Computed values

With r²SCAN, we obtain for ScAg deposited on AlN(000-1) an interface energy of 0.89 J/m². Calculations on the ZrS₂/PtSe₂ vdW heterojunction with r2SCAN+rVV10 yield a binding energy of 14.37 meV/Å², a spacing of 3.36 Å and an interface dipole of 0.101 eV. With r2SCAN+rVV10 with HSE06 band edges, we obtain for a MoP(10-11) contact on RbSmSe₂(10-14) (remark: this method failed a lab check: a barrier's change between two metals on one substrate; 4f levels left out) an electron barrier of 0.93 eV and a hole barrier of 1.58 eV. With r2SCAN+rVV10, we obtain for a Ca(OH)₂(0001)/MoTe₂ monolayer junction (remark: this method missed its lab check) an electronic permittivity of the film along the normal of 2.49. With r2SCAN with HSE06 band edges, we obtain for HfPt₃ deposited on BeTe(001) (remark: this method failed its lab check) an electron barrier of 1.77 eV and a hole barrier of 0.64 eV. With r2SCAN+rVV10, we obtain for an Al(100)/MgPd(100) junction a work of separation of 3.48 J/m², a shortest distance across of 2.36 Å and a contact potential of -0.22 eV. Calculations on LaIr5 on N-terminated diamond(001) with r2SCAN with HSE06 band edges (remark: this method failed its lab check) yield an electron barrier of 3.33 eV and a hole barrier of 1.96 eV. With r2SCAN+rVV10, we obtain for Au(111) on anatase-type TiO₂(001) a spacing of 2.42 Å. Calculations on P₀.₆Al₀.₄O₂.₁/GaN with r2SCAN with hybrid band edges (remark: a learned potential made the glass) yield a hole barrier of 2.367 eV. With r2SCAN+rVV10 with HSE06 band edges, we obtain for the AlGaAs₂(100) [zincblende (110)]/SiSe₂(010) interface a valence offset (film less substrate) of 0.87 eV and a conduction offset (film less substrate) of -0.04 eV. With HSE, we obtain for interfacial As impurity on an silicon lattice site, TiC(111) on 4H-SiC(000-1) (3.05 × 10¹⁴ atoms per square centimeter) (remark: a nearly equal site gives another shift; the Fermi level reaches a band edge; the cell has a built-in field; an idealized interface; the same calculation in r2SCAN failed its lab check on Si and Ge) an electron barrier of -0.29 eV and a hole barrier of 3.43 eV. Calculations on a Nb₅Se₄(110) contact on BaSiF₆(10-10) with r2SCAN+rVV10 with HSE06 band edges (remark: this method failed a lab check: a barrier's change between two metals on one substrate) yield an electron barrier of 3.07 eV and a hole barrier of 7.25 eV. With HSE06 with spin–orbit coupling, we obtain for InP/ZnS0.3125Te0.6875 on InP(110) a hole barrier from the first layer into the second of -0.192 eV, a computed first layer's gap of 1.384 eV and a computed second layer's gap of 1.724 eV. Calculations on the PbSnₓTi₁₋ₓO₃ (x = 0.5)/LaₓBi₁₋ₓScO₃ (x = 0.5) heterojunction, strained to KSbO₃ (001) with a dielectric-dependent hybrid with spin–orbit coupling (remark: this method failed a lab check: barrier for electrons) yield an electron barrier from the first layer into the second of 0.636 eV. Calculations on a crystalline NbTa/ZrO₂ gate stack with r2SCAN with HSE06 band edges (remark: a learned potential made the glass; doubtful) yield a hole barrier of 4.08 eV. With r2SCAN+rVV10 with HSE06 band edges, we obtain for the PbI₂/SbI₃ vdW heterojunction (remark: this method failed a lab check: barrier for holes) a hole barrier from the lower sheet into the upper of 0.335 eV. With r2SCAN+rVV10 with HSE06 band edges, we obtain for Au(111) on 4H-type SiC(10−10) an electron barrier of 1.73 eV. Experimentally, Au on SiC (4H) has a Schottky barrier for electrons of 1.73 eV ((0001) face, 300 K, n-type, Si face, I-V). Calculations on Fm-3m Rh(110) on P4/mmm TaRu(101) with r2SCAN+rVV10 yield a work of separation of 5.29 J/m², a shortest distance across of 2.41 Å and a contact potential of -0.15 eV. Calculations on Pmc21 ScAlN2(010) [wurtzite (10-10)] on Cmcm SnSe(010) with r2SCAN+rVV10 with HSE06 band edges yield a valence offset (film less substrate) of -1.68 eV and a conduction offset (film less substrate) of 2.04 eV. Calculations on Fm-3m TiN(100) on Fm-3m YP(100) with r2SCAN+rVV10 yield a work of separation of 0.92 J/m², a shortest distance across of 2.85 Å and a contact potential of -1.19 eV. With r2SCAN with HSE06's opening, we obtain for amorphous SiO2/largely crystalline HfO2 with an oxide layer of Zr, at 10.9×10¹⁴ cations/cm² (remark: a learned potential made the glass; this method failed its lab check) a computed slab gap of 5.024 eV. With r2SCAN+rVV10, we obtain for a RhTe(10-10)/NaInSe₂(10-14) junction (remark: this method failed a lab check: work of separation) a work of separation of 0.35 J/m². With r2SCAN+rVV10 with HSE06 band edges, we obtain for the Nd₂O₂S(0001)/tetragonal HfO₂(100) interface (remark: 4f levels left out) a valence offset (film less substrate) of 1.08 eV and a conduction offset (film less substrate) of -1.33 eV. Calculations on a crystalline HfVN₂/HfO₂ gate stack, with 7 O/nm² at the interface with r2SCAN with HSE06 band edges (remark: a learned potential made the glass; doubtful) yield a hole barrier of 3.133 eV.